formula  space group  system  method  remark  result
orthorhombic FeCo2Ni5  Cmmm, #65  -  PBEsol+SOC  -  magnetization M 1.13 μB/atom
Ba3Ag5  Cmcm  (110) surface, 8.9 Å film  GGA-PBEsol  -  DOS near E_F (about ±0.2 eV) 0.574 states/eV per atom
tetragonal Rh4InSn6  I-42m, #121  (001) surface, 14.5 Å thin film  r2SCAN+SOC  doubtful  DOS near E_F (about ±0.2 eV) 0.353 states/eV per atom
monoclinic Ti7Mn2  C2/m, #12  -  GGA-PBEsol  -  DOS near E_F (about ±0.2 eV) 1.058 states/eV per atom; Voigt–Reuss–Hill shear modulus 56.23 GPa; modulus of elasticity (Hill average) 148.4 GPa; Poisson's ratio (Voigt–Reuss–Hill average) 0.320; longitudinal sound speed in the polycrystalline material 6.209 km s⁻¹; shear sound speed (polycrystalline) 3.195 km s⁻¹
stannite Cu2CdSnSe4  -  Rh_{Sn} defect, site fraction 1/4  HSE  doubtful: it includes the strain energy of another functional's geometry  substitution energy E_sub 2.02 eV
rhombohedral K8Na3Tl13  R-3m, #166  V_{K}^0 defect (16-fold site), 24-atom cell, chemical potentials of the pure elements  r2SCAN+SOC  doubtful: it includes the strain energy of another functional's geometry  E_f 0.95 eV
monoclinic Co2Pt4Ni3  C2/m, #12  -  EAM (force field)  -  V/N 12.5 Å³/atom
triclinic CdHg7S3Te5  P1, #1  V_{S}^0 defect (site 2 of 3), 32-atom cell, chemical potentials of the pure elements  GGA-PBEsol  -  E_f 1.27 eV
cubic ScCu4Al  F-43m, #216  Zn_{Al} defect, site fraction 1/4  GAM  -  DOS near E_F (about ±0.4 eV) 0.343 states/eV per atom
hexagonal YRh3Sn2  P6mm, #183  Rh_{Sn}^0 defect, 36-atom cell, chemical potentials of the pure elements  DFT-LDA  doubtful: it includes the strain energy of another functional's geometry  E_f 2.34 eV
rhombohedral RhPdO2  R-3m, #166  V_{Rh}^0 defect, 28 atoms/cell  r²SCAN  -  DOS near E_F (about ±0.4 eV) 0.487 states/eV per atom
tetragonal Mn8Si  I4/mmm, #139  -  vdW-DF2  -  DOS near E_F (about ±0.4 eV) 1.452 states/eV per atom